The reaction [C5H14NSi]* + Si(OH)(OtBu)3 → OH* + [C5H14NSi]Si(OtBu)3* (Si(OH)(OtBu)3 = tris(tert-butoxy)(hydroxy)silane) at a full inhibitor layer of (dimethylamino)trimethylsilane (bound by SiMe3(NMe2) → SiC5H14N* + ½ H2; 2.0 per nm²) on bare W(110) surface (lateral cell area 1.48 nm², under 10 Pa of gas) was studied in transition-state theory on rev-vdW-DF2//r2SCAN+rVV10 (remark: not checked against measurements; from a constrained structure, not a true saddle; with estimated vibrations), where its log10 of the rate constant of the reaction from the adsorbed state in s⁻¹ (250 °C) equals -31.2.

The reaction O-H* + Hf(NMe2)4 → O-Hf(NMe2)3* + HNMe2 (Hf(NMe2)4 = tetrakis(dimethylamido)hafnium) at a full inhibitor layer of p-toluidine (bound by toluidine + OH* → C7H8N* + H2O; 4.2 per nm²) on amorphous HfO2 with 6.7 OH per nm² (1.19 nm² cell, gas at 10 Pa) was studied in transition-state theory on rev-vdW-DF2//r2SCAN+rVV10 (remark: not checked against measurements; from a constrained structure, not a true saddle; one patch of a glass that a learned potential made; with estimated vibrations), where its log10 of the rate constant of the reaction from the adsorbed state in s⁻¹ (250 °C) equals -48.5.

Within transition-state theory on rev-vdW-DF2//r2SCAN+rVV10, the reaction Mo(CO)6 → Mo(CO)5* + CO* at a full inhibitor layer of hexanethiol (bound by HexSH → C6H13S* + ½ H2; 5.6 per nm²), less one molecule per cell, on clean TiN(100) (lateral cell area 1.78 nm², under 10 Pa of gas) (remark: not checked against measurements; from a constrained structure, not a true saddle; with estimated vibrations) is found to have a log10 of the rate constant of the reaction from the adsorbed state in s⁻¹ (250 °C) of -54.3.

The reaction O-H* + CCTBA → O-Co2(CO)6(C6H10·H)* (CCTBA = dicobalt hexacarbonyl tert-butylacetylene) on model SiOCH: methylated a-SiO2, 2.8 Si-CH3 nm⁻², 1.4 OH nm⁻² (lateral cell area 1.45 nm², under 10 Pa of gas) was studied in transition-state theory on ωB97M-V//r2SCAN+rVV10 (remark: r2SCAN+rVV10 missed its lab check on sticking probabilities; a lower path may exist; its electronic state is in doubt; one patch of a glass that a learned potential made; the slab may have a lower form; with estimated vibrations), where its log10 of the rate constant of the reaction from the adsorbed state in s⁻¹ (250 °C) equals -12.7.

Within transition-state theory on rev-vdW-DF2//r2SCAN+rVV10, the reaction HfCp(NMe2)3 → Hf(C5H5)(NMe2)2* + NMe2* (HfCp(NMe2)3 = (cyclopentadienyl)tris(dimethylamido)hafnium) at a full inhibitor layer of (dimethylamino)trimethylsilane (bound by SiMe3(NMe2) → SiC5H14N* + ½ H2; 1.9 per nm²) on bare Ru(0001) (1.57 nm² cell, gas at 10 Pa) (remark: not checked against measurements; from a constrained structure, not a true saddle; the inhibitors move aside, over an unknown barrier; with estimated vibrations) is found to have a log10 of the rate constant of the reaction from the adsorbed state in s⁻¹ (250 °C) of -12.8.

Within transition-state theory on rev-vdW-DF2//r2SCAN+rVV10, the reaction MoO2(acac)* + H2 → MoHO(OH)(acac)* on amorphous Si3N4 with 4.3 NH2 and 4.3 NH per nm², carrying the product of N-H* + MoO2(acac)2 → N-MoO2(acac)* + Hacac (lateral cell area 2.33 nm², under 10 Pa of gas) (remark: not checked against measurements; its edge-sharing tetrahedra may be unusually reactive; one patch of a glass that a learned potential made; the precursor's own reaction is doubtful; the reference surface relaxed to a lower form; the slab has a lower form; with estimated vibrations) is found to have a log10 of the rate constant of the reaction from the adsorbed state in s⁻¹ (250 °C) of -3.6.

The reaction [C5H14NSi]* + Hf(NMe2)4 → NMe2* + [C5H14NSi]Hf(NMe2)3* (Hf(NMe2)4 = tetrakis(dimethylamido)hafnium) at a full inhibitor layer of (dimethylamino)trimethylsilane (bound by SiMe3(NMe2) → SiC5H14N* + ½ H2; 1.9 per nm²) on bare Ir(111) surface (lateral cell area 1.59 nm², under 10 Pa of gas) was studied in transition-state theory on rev-vdW-DF2//r2SCAN+rVV10 (remark: not checked against measurements; with estimated vibrations), where its log10 of the rate constant of the reaction from the adsorbed state in s⁻¹ (250 °C) equals -12.5.

The reaction MoCp2H2 → MoH(C5H5)2* + H* (MoCp2H2 = bis(cyclopentadienyl)dihydridomolybdenum) on amorphous Ta2O5 surface with an OH density of 4.7 nm⁻² (lateral cell area 1.27 nm², under 10 Pa of gas) was studied in transition-state theory on HSE06-D3(BJ)//r2SCAN+rVV10 (remark: r2SCAN+rVV10 missed its lab check on sticking probabilities; one patch of a glass that a learned potential made; the slab has a lower form; with estimated vibrations), where its log10 of the rate constant of the reaction from the adsorbed state in s⁻¹ (250 °C) equals -4.9.